Computed values

[SevenNet-0+D3(BJ) (machine-learned potential)] monoclinic GeHfO4 (space group C2/m): formation enthalpy = -2.62 eV atom⁻¹
[TPSS] rhombohedral CaSeTeZn (space group R3m) (remark: doubtful: it includes the strain energy of another functional's geometry): formation enthalpy = -1.03 eV atom⁻¹